formula  space group  case  functional  remark  result
dissociation of adsorbed SiH2I2 into adsorbed SiHI2 and H on Cl-covered, Si-terminated tetragonal WSi2(112) (8.0 Cl nm⁻²)  -  surface cell area 1.24 nm²  harmonic transition-state theory on rev-vdW-DF2  this method missed its lab check on clean surfaces' barriers; the layer has a lower arrangement that the search missed; the surface itself rearranges; counts from the reactant's rearranged layer; the top may be too high, as its layer is in a higher form than the reactant's; may include a further rebuilding of the surface; no saddle was found on the path  log10 of the reaction probability per collision from the gas (300 °C, if the layer doesn't block it) -11.2
HfO2:Se in the polar Pca21 orthorhombic phase, 6.25% anion-site substitution  -  cell and ions relaxed to zero stress, Hf32O60Se4 cell, single-domain state, 1 along the long axis, 3 along P measured from the fluorite phase  r2SCAN+rVV10  not checked against measurements  elastic constant C44 74 GPa; elastic constant C55 88 GPa; elastic constant C66 107 GPa
V_O in amorphous In-Ga-Zn-O (In:Ga:Zn = 10:1:1 at. ratio)  -  average of 7 O sites with 4 nearest-neighbor In  HSE06 hybrid DFT  a learned potential made the glass; not checked against measurements; the RPA puts such levels lower in energy; leaves out sites that trap nothing; some of its traps are shallow in r2SCAN, and may ionise in a larger cell  transition level below conduction band (+2/0, after any downhill hop at each charge) -0.74 eV
zinc-blende BN  -  Fe dopant on a B site (FeB), charge 0, spin 5/2, about Td symmetry, nucleus: B with 4 N at 1.54 to 1.57 Å, 5.13 Å from the atom with the most spin, mean of 12 alike  r2SCAN on HSE06 geometries  -  quadrupole coupling eQVzz/h of ¹¹B 0.12 MHz; net spin on the atom (in its Voronoi cell) 0.002 electrons
(101) surface of α-cristobalite SiO2 with 4.9 Q³ silanols/nm²  -  band of the Si-O stretch of O bonded to Hf and Si (mixed with the Hf-O stretch of O bonded to Hf and Si; one mode per cell) at the reacting site before the step O-HfCl3* + tBuOH → O-HfCl2(OtBu)* + HCl (earlier: HfCl4 binds at O-H and loses Cl as HCl), cell area 1.6 nm²  rev-vdW-DF2  not checked against measurements  infrared intensity (per cell, field normal to the surface) 350 km/mol
rutile TiO2  P42/mnm  Al on Ti's site next to interstitial H, charge -1, spin 1/2, about C1 symmetry, nucleus: O with 3 Ti at 1.88 to 2.04 Å, 2.04 Å from the atom with the most spin  HSE06 hybrid DFT  -  net p spin on the atom (in its PAW sphere) -0.007 electrons
amorphous Ga2O3 (a-Ga2O3)  -  O atom (neighbours Ga at 1.82 Å (which has 4 O), Ga at 1.83 Å (4 O), Ga at 2.18 Å (5 O); 2.43 Å from the defect) at an O vacancy (charge +2; the missing O was bonded to 3 Ga; nearest metals Ga at 1.9 Å, Ga at 2.1 Å, Ga at 2.4 Å, Ga at 3.5 Å and Ga at 3.5 Å)  LAK ΔSCF on r2SCAN geometries  not checked against measurements; a learned potential made the glass; without the cell's charged background, about 0.2 eV higher per unit of positive charge  core-level O 1s binding-energy shift (relative to its element's mean in the defect-free film) 0.01 eV
sphalerite-structure AlN:(Mg,V) with 8.33 at.% Mg and 4.17 at.% V relative to all cations  -  zero pressure, one Al42Mg4V2N48 SQS  r2SCAN+rVV10  -  volume per cation site 21.25 Å³